Simulation summary

TiZrHf4N4O6 in Cm, monoclinic by PBEsol → energy relative to the composition-weighted average of Hf2TiN2O3 and Hf2ZrN2O3 in their Amm2 forms 3.459 meV atom⁻¹